DFT results

DFT-r2SCAN gives Tm5Pd2Bi (I4/mcm) a density of 10.59 g/cm³, an energy above competing phases of -2 meV/atom and a states at Fermi level of 0.60 per eV per atom.

r2SCAN+rVV10 predicts that Mg2SnSe4 (I-4) has a calculated least direct gap of 1.85 eV.

r2SCAN ΔSCF with a full core hole predicts that the H3C-Si-CH2-Si-NH2 dimer configuration (strain ε = −1%) has a Si 2p shift of the left atom of 0.74 eV and a Si 2p shift of the right atom of 0.71 eV.

r2SCAN+rVV10 predicts that the (001) surface of KCu(OH)2 (P21/c) has a surface energy of 0.23 J/m2.